Computed values

intermetallic W₂Al (I4/mcm) by PBEsol => incompressibility 244 GPa
ordered Cd₀.₅Hg₀.₅Se₀.₅Te₀.₅ (R3m), (0001) biaxial strain, ε = +1% by PBEsol => lowest ω_opt(Γ) (< 0 if imaginary) 20.48 cm-1
intermetallic Mg₄RhAg (P4/mmm), at p = 1.5 GPa by HSE06 (remark: without LO-TO splitting) => maximum zone-center phonon frequency (no LO-TO splitting) 347 cm-1
CuAl₃P₂Se₂ (P4̄m2) by r2SCAN => orientationally averaged effective hole mass (harmonic average) 0.672 mₑ, Hill-averaged shear modulus GH 38.60 GPa, Young's modulus E in the Hill approximation 99.74 GPa, C11 146.1 GPa, C12 33.15 GPa
Li₂HgSiS₂Se₂ (C2) by HSE06 => average volume per atom 22.2 Å3/atom
intermetallic Ag₁₀PtAu (Fmmm) by r2SCAN => calculated band gap 0.00 eV
CaBa3 (Fm-3m) by MS-B86bl => electronic density of states near the Fermi level (within about 0.2 eV) 1.641 states/eV per atom, mean Fermi speed 1.955 10⁵ m/s
intermetallic Nb₅Ru (P4/mmm) by LDA => electronic density of states near the Fermi level (within about 0.2 eV) 0.811 states/eV per atom